With r2SCAN meta-GGA, we obtain for SnNiTi10Sb4 (I422) a Fermi-level density of states g(E_F) in the presence of SOC of 0.72 per eV per atom.

With r2SCAN meta-GGA, we obtain for Hf2ZrBi (P4/mmm) a mean net atomic charge of Hf from Bader analysis of 0.35 e, a mean net atomic charge of Zr from Bader analysis of 0.59 e and a mean net atomic charge of Bi from Bader analysis of -1.30 e.

With HSE06 hybrid DFT, we obtain for SnPdCa2O6 (P21/c) a calculated energy gap of 2.50 eV.

With r2SCAN+rVV10, we obtain for 2H-WS2 an average Bader volume per W atom of 12.7 Å^3 and an average Bader volume per S atom of 20.8 Å^3.

With r2SCAN+rVV10, we obtain for Sr4La2Bi3O2 (I4/mmm) an interband imaginary permittivity ε″ at 3 eV of 8.2 and an interband imaginary permittivity ε″ at 5 eV of 7.4.

With r2SCAN meta-GGA, we obtain for MgLi2GeS4 (Pmn21) an electron density-of-states effective mass of 2.4 m_e, a conduction band effective density of states N_c at room temperature of 9.2e+19 cm⁻³, a CB1–CB2 separation of 0.00 eV, a hole effective mass m_p* of 1.7 m_e, a hole density-of-states effective mass of 3.8 m_e and a 300 K effective density of valence-band states N_V of 1.9e+20 cm⁻³.

Calculations on ZnSr2S3 (Pnma) with r2SCAN meta-GGA yield an energy separation between the two highest valence bands of 0.00 eV.

With r2SCAN meta-GGA, we obtain for SnZnCa (P63/mmc) a shear modulus of 36.3 GPa, an elastic modulus of 86.5 GPa, a Poisson ratio (ν) of 0.19, a density of 4.95 g/cm³, a bulk modulus of 41.0 GPa and a universal elastic anisotropy (A_U) of 0.85.

Calculations on Bi4AgPt3Sr2 (P-4m2) with r2SCAN+rVV10 yield a density of 11 g/cm³.

Calculations on CrMnMgS4 (C2/c) with r2SCAN meta-GGA yield a Curie–Weiss temperature of 86 K.

With r2SCAN+rVV10, we obtain for UDy3K3S8 (R-3m) a hole eff. mass (ab plane) of 15 m_e.

With r2SCAN meta-GGA, we obtain for Ga3PtLa2 (Fmmm) a La-5d N(E_F) per eV per La atom of 1.02, a La-4f N(E_F) per eV per La atom of 0.12, a Pt-5d N(E_F) per eV per Pt atom of 0.37, a Ga-4s N(E_F) per eV per Ga atom of 0.024 and a Ga-4p N(E_F) per eV per Ga atom of 0.66.

Calculations on LaNbO4 (Cmc21) with r2SCAN meta-GGA yield a size of the Nb NMR quadrupolar coupling C_Q of 44.4 MHz and a highest pure quadrupole resonance frequency of niobium of 7.25 MHz.

Calculations on low-temperature monoclinic BaBiO3 (P21/c) with r2SCAN shifted to the HSE06 gap yield a refractive index n at 9° from [100] (λ = 589 nm) of 1.83, a refractive index n_b at 589 nm of 2.00 and a RI at 589 nm (close to the ab-plane normal) of 1.90.

Calculations on Sr3LaCo2Ta2O12 (Pm) with r2SCAN+U yield a splitting between the top valence band and the next same-spin band of 0.06 eV.

Calculations on NiFeTi6 (I4/mmm) with r2SCAN meta-GGA yield a mean net atomic charge of Ti from Bader analysis of 0.50 e, a mean net atomic charge of Fe from Bader analysis of -1.46 e and a mean net atomic charge of Ni from Bader analysis of -1.53 e.

With r2SCAN meta-GGA, we obtain for CaLa9Sn2 (P4/mmm) a shear modulus of 17.8 GPa, an elastic modulus of 44.9 GPa, a Poisson ratio (ν) of 0.26, a density of 6.14 g/cm³, a bulk modulus of 31.4 GPa and a universal elastic anisotropy (A_U) of 0.52.

Calculations on Ag2CuBa8 (C2/m) with r2SCAN meta-GGA yield an average volume per atom of 44.4 Å³/atom.

Calculations on Ga4CdBaO8 (Imm2) with r2SCAN meta-GGA yield an E_f of -2.14 eV/atom.

Calculations on Fe2Ti4As3 (Amm2) with r2SCAN meta-GGA yield an E_f of -0.76 eV/atom.

Calculations on CaGe3 (I4/mmm) with r2SCAN meta-GGA yield a L* of 83, a CIELAB a* of 5, a b* (CIELAB color) of 0.00 and a C* (CIELAB color) of 5.

With r2SCAN meta-GGA, we obtain for ZnRh3 (Cmmm) an interband imaginary permittivity ε″ at 0.5 eV of 178, an interband imaginary permittivity ε″ at 0.75 eV of 84, an interband imaginary permittivity ε″ at 1 eV of 57, an interband imaginary permittivity ε″ at 1.25 eV of 46, an interband imaginary permittivity ε″ at 1.5 eV of 33 and an interband imaginary permittivity ε″ at 2 eV of 20.

Calculations on C22H20N2O8 (P-1) with r2SCAN+rVV10 yield a C 2p PDOS per atom integrated over occupied states of 2.6, an occupied C 2p band center relative to the valence band maximum of -5.47 eV, a H 1s PDOS per atom integrated over occupied states of 0.6, an occupied H 1s band center relative to the valence band maximum of -6.87 eV, an O 2p PDOS per atom integrated over occupied states of 4.7 and an occupied O 2p band center relative to the valence band maximum of -4.52 eV.

With r2SCAN meta-GGA, we obtain for AgCaF5 (P-1) a closest Ag–F contact distance of 1.92 Å and a closest Ca–F contact distance of 2.16 Å.

Calculations on C11H8ClN3O (P-1) with r2SCAN+rVV10 yield a C 2p PDOS per atom integrated over occupied states of 2.6, an occupied C 2p band center relative to the valence band maximum of -5.30 eV, a H 1s PDOS per atom integrated over occupied states of 0.7, an occupied H 1s band center relative to the valence band maximum of -6.35 eV, an O 2p PDOS per atom integrated over occupied states of 4.6 and an occupied O 2p band center relative to the valence band maximum of -3.34 eV.

Calculations on Al4Mg3 (R-3m) with r2SCAN meta-GGA yield an interband imaginary permittivity ε″ at 3 eV of 7.0 and an interband imaginary permittivity ε″ at 5 eV of 1.3.

With r2SCAN meta-GGA, we obtain for Sn4CoY2 (Amm2) a magnitude of the spin contribution to the cobalt magnetic moment in the presence of SOC of 0.45 Bohr magnetons.

With r2SCAN meta-GGA, we obtain for SnGa3Au4Ca2 (P-4m2) a Fermi-level density of states g(E_F) in the presence of SOC of 0.37 per eV per atom.

With r2SCAN meta-GGA, we obtain for ScCuAu (I4mm) a closest Cu–Au contact distance of 2.80 Å and a closest Sc–Cu contact distance of 2.81 Å.

With r2SCAN meta-GGA, we obtain for Bi2CaF8 (I4/mmm) an average volume per atom of 15.7 Å³/atom.

With r2SCAN+U, we obtain for VEu2BaO5 (Immm) an E_f of -3.08 eV/atom.

With r2SCAN meta-GGA, we obtain for Ag2CuMg (I-4m2) a mean net atomic charge of Mg from Bader analysis of 1.58 e, a mean net atomic charge of Cu from Bader analysis of -0.32 e and a mean net atomic charge of Ag from Bader analysis of -0.63 e.